Calculated properties

PBEsol on HSE06 geometries run on ferroelectric orthorhombic HfO2, N_O-N_O, charge +1, spin 1/2, on the O site with 3 Hf at a mean 2.10 Å and the O site with 3 Hf at a mean 2.10 Å, about C1 symmetry, nucleus: Hf with 6 O at 2.04 to 2.25 Å and 1 N at 2.35 Å, 3.2 Å from the atom with the most spin (remark: the electron may be partly the host's own; the isotropic part lacks core polarization) finished: isotropic hyperfine coupling constant of ¹⁷⁷Hf = 79.4 MHz, axial part (A∥ − A_iso)/2 of the ¹⁷⁷Hf hyperfine tensor = 5.83 MHz